DFT results

Calculations on Au<sub>2</sub>SiBi (No. 166) with DFT (r2SCAN) yield an interband ε2 (3 eV) of 11 and an interband ε2 (5 eV) of 3.5.
With DFT (r2SCAN), we obtain for LaPt<sub>3</sub>Zn<sub>2</sub> (No. 191) an interband ε2 (3 eV) of 8.5 and an interband ε2 (5 eV) of 6.7.
With DFT (r2SCAN), we obtain for Ba<sub>2</sub>AuZn (No. 38) an interband ε2 (0.5 eV) of 70, an interband ε2 (0.75 eV) of 48, an interband ε2 (1 eV) of 26, an interband ε2 (1.25 eV) of 23, an interband ε2 (1.5 eV) of 17 and an interband ε2 (2 eV) of 7.3.
Calculations on SrAu<sub>11</sub>Sn (No. 12) with DFT (r2SCAN) yield an interband ε2 (0.5 eV) of 104, an interband ε2 (0.75 eV) of 74, an interband ε2 (1 eV) of 49, an interband ε2 (1.25 eV) of 33, an interband ε2 (1.5 eV) of 22 and an interband ε2 (2 eV) of 13.
Calculations on Pt3Cu (R-3m) with DFT (r2SCAN) yield an interband ε2 (3 eV) of 11 and an interband ε2 (5 eV) of 4.7.
Calculations on orthorhombic Ni<sub>3</sub>Sb with DFT (r2SCAN) yield an interband ε2 (0.5 eV) of 40, an interband ε2 (0.75 eV) of 29, an interband ε2 (1 eV) of 24, an interband ε2 (1.25 eV) of 22, an interband ε2 (1.5 eV) of 20 and an interband ε2 (2 eV) of 13.
Calculations on Y<sub>2</sub>ScP<sub>2</sub> (No. 127) with DFT (r2SCAN) yield an interband ε2 (0.5 eV) of 15, an interband ε2 (0.75 eV) of 6.9, an interband ε2 (1 eV) of 14, an interband ε2 (1.25 eV) of 15, an interband ε2 (1.5 eV) of 8.0 and an interband ε2 (2 eV) of 11.
With DFT (r2SCAN), we obtain for CaRuGe (No. 129) an interband ε2 (0.5 eV) of 2.4, an interband ε2 (0.75 eV) of 12, an interband ε2 (1 eV) of 28, an interband ε2 (1.25 eV) of 31, an interband ε2 (1.5 eV) of 23 and an interband ε2 (2 eV) of 15.
With DFT (r2SCAN), we obtain for Mg<sub>2</sub>Pt<sub>2</sub>Sn (No. 71) an interband ε2 (0.5 eV) of 31, an interband ε2 (0.75 eV) of 23, an interband ε2 (1 eV) of 9.7, an interband ε2 (1.25 eV) of 6.4, an interband ε2 (1.5 eV) of 9.8 and an interband ε2 (2 eV) of 7.4.
Calculations on Pd<sub>2</sub>RhSe<sub>2</sub> (No. 72) with DFT (r2SCAN) yield an interband ε2 (3 eV) of 13 and an interband ε2 (5 eV) of 5.3.
Calculations on LaRu<sub>2</sub>IrB<sub>2</sub> (No. 65) with DFT (r2SCAN) yield an interband ε2 (3 eV) of 19 and an interband ε2 (5 eV) of 9.3.
With DFT (r2SCAN), we obtain for Sc<sub>3</sub>PdAl<sub>3</sub>Ge<sub>2</sub> (No. 189) an interband ε2 (3 eV) of 14 and an interband ε2 (5 eV) of 10.